First-principles data

gaseous [CuI]2, name: copper monoiodide dimer by ωB97X-D3(BJ) => net charge on each Cu atom from Hirshfeld population analysis 0.25 e, net charge on each I atom from Hirshfeld population analysis -0.25 e